PBEsol on HSE06 geometries gives the oxygen self-interstitial adjacent to zirconium incorporated on the hafnium sublattice in hafnium oxide (Pca2₁) (charge +1, spin 1/2, about C1 symmetry, nucleus: O with 3 Hf at 2.12 to 2.21 Å and 1 Zr at 2.30 Å, 2.55 Å from the atom with the most spin) (remark: this charge is never the stable one; the electron may be partly the host's own) a ¹⁷O Fermi contact term of -3.42 MHz, an anisotropic ¹⁷O hyperfine coupling constant b (A∥ = a + 2b) of -3.52 MHz, an eQV_zz/h at the ¹⁷O nucleus of -1.14 MHz and a spin density integrated over the atom's Voronoi cell of 0.020 electrons.
r2SCAN on HSE06 geometries predicts that tantalum incorporated on the aluminum sublattice in corundum (alumina) (charge 0, spin 1, about C3 symmetry, nucleus: O with 3 Al at 1.84 to 2.01 Å and 1 Ta at 2.11 Å, 2.11 Å from the atom with the most spin, mean of 3 alike) (remark: in a test radical the isotropic part was over 25% off the all-electron value) has a ¹⁷O Fermi contact term of -3.94 MHz and an anisotropic ¹⁷O hyperfine coupling constant b (A∥ = a + 2b) of -1.39 MHz.
PBEsol on HSE06 geometries predicts that the oxygen vacancy adjacent to titanium incorporated on the zirconium sublattice in monoclinic zirconia (charge 0, spin 1, on the O site with 3 Zr at a mean 2.09 Å, about C1 symmetry, nucleus: O with 4 Zr at 2.13 to 2.31 Å, 6.09 Å from the atom with the most spin) has a ¹⁷O Fermi contact term of -5.36 MHz, an anisotropic ¹⁷O hyperfine coupling constant b (A∥ = a + 2b) of -0.55 MHz, an eQV_zz/h at the ¹⁷O nucleus of -0.94 MHz and a spin density integrated over the atom's Voronoi cell of 0.009 electrons.
PBEsol on HSE06 geometries predicts that titanium incorporated on the hafnium sublattice adjacent to scandium incorporated on the hafnium sublattice in HZO (Pc) (polar orthorhombic phase, Hf and Zr in alternate (001) planes, charge 0, spin 1/2, about C1 symmetry, nucleus: O with 1 Hf at 2.02 Å, 1 Zr at 2.13 Å and 1 Sc at 2.16 Å, 2.71 Å from the atom with the most spin) (remark: a lower, rearranged state exists) has a ¹⁷O Fermi contact term of -5.51 MHz, an anisotropic ¹⁷O hyperfine coupling constant b (A∥ = a + 2b) of -11.7 MHz and a spin density integrated over the atom's Voronoi cell of 0.074 electrons.